| crystal | symmetry | functional | hole effective mass (harmonic mean over directions) [m0] |
|---|---|---|---|
| monoclinic In₂GaAl₃Sb₂As₄ | Cm | LDA | 0.069 |